Calculated properties

1. polar o-ZrO2 co-doped with cation-site Al (3.12%) and anion-site F (1.56%), zero pressure, one Zr31AlO63F SQS: r2SCAN+rVV10 volume per cation 33.83 Å³, mean displacement of the anions along the polar axis from the cubic fluorite positions 0.269 Å
2. Li/Nb co-substituted wurtzite GaN with cation-site fractions of 8.33% Li and 8.33% Nb, zero pressure, one Ga40Li4Nb4N48 SQS: r2SCAN+rVV10 volume per cation 23.16 Å³, unit-cell c/a ratio 1.605, average internal structural parameter u 0.3841
3. B-doped wurtzite AlN with B on 25% of cation sites, zero pressure, one Al36B12N48 SQS: r2SCAN+rVV10 volume per cation 18.37 Å³, unit-cell c/a ratio 1.615, average internal structural parameter u 0.3849
4. polar orthorhombic (Pca21) ZrO2 with uncompensated vacancies on 1.56% of the O sites, stress-free, Zr32O63 cell: r2SCAN+rVV10 volume per cation 33.84 Å³, mean displacement of the anions along the polar axis from the cubic fluorite positions 0.297 Å
5. non-polar orthorhombic (Pbcn) HfO2 with Al on 6.25% of the cation sites and compensating vacancies on 1.56% of the O sites, with the dopants filling adjacent cation planes in turn, normal to the polar phase's b axis, supercell of Hf30Al2O63, σij = 0 for all components: r2SCAN+rVV10 volume per cation 35.74 Å³
6. polar orthorhombic (Pca21) ZrO2 with La on 6.25% of the cation sites, Ce on 3.12% of the cation sites and compensating vacancies on 1.56% of the O sites, stress-free, one quasi-random Zr29La2CeO63 cell: r2SCAN+rVV10 volume per cation 34.81 Å³, mean displacement of the anions along the polar axis from the cubic fluorite positions 0.260 Å
7. wurtzite GaN with Zn on 16.7% of the cation sites and Hf on 16.7% of the cation sites, stress-free, one quasi-random Ga32Zn8Hf8N48 cell, uniform polarization reversal through the layered hexagonal structure: r2SCAN+rVV10 transition-state cell volume normalised by the number of cation sites 23.28 Å³, c/a ratio in the transition-state geometry 1.378, theoretical band gap (at the transition state) 1.38 eV
8. wurtzite GaN with Gd on 33.3% of the cation sites, stress-free, one quasi-random Ga32Gd16N48 cell: r2SCAN+rVV10 volume per cation 26.87 Å³, unit-cell c/a ratio 1.573, average internal structural parameter u 0.3872
9. polar orthorhombic (Pca21) Hf0.5Zr0.5O2 with Sr on 6.25% of the cation sites and compensating vacancies on 3.12% of the O sites, (111)-oriented film at +2% biaxial strain, single Hf15Zr15Sr2O62 special quasirandom structure: r2SCAN+rVV10 volume per cation 34.72 Å³, mean displacement of the anions along the polar axis from the cubic fluorite positions 0.252 Å, σ∥ (mean in-plane stress, tensile positive) 5.7 GPa
10. orthorhombic (oIII, Pca2_1) ZrO2 with 1.56% of its oxygen sites left vacant without charge compensation, (001) thin film biaxially strained by +2%, Zr32O63 simulation cell: r2SCAN+rVV10 volume per cation 34.79 Å³, mean displacement of the anions along the polar axis from the cubic fluorite positions 0.275 Å, σ∥ (mean in-plane stress, tensile positive) 8.0 GPa
11. polar orthorhombic (Pca21) Hf0.5Zr0.5O2 with Ga on 12.5% of the cation sites and Nb on 12.5% of the cation sites, stress-free, one quasi-random Hf12Zr12Ga4Nb4O64 cell: r2SCAN+rVV10 volume per cation 33.00 Å³, mean displacement of the anions along the polar axis from the cubic fluorite positions 0.231 Å
12. t-phase (P42/nmc) Hf0.5Zr0.5O2 with La dopants on 6.25% of cation sites and both compensating (1.56%) and uncompensated (1.56%) vacancies on the O sublattice, zero pressure, one Hf15Zr15La2O62 SQS: r2SCAN+rVV10 (remark: the tetragonal cell is distorted, and is tetragonal only on average) volume per cation 33.93 Å³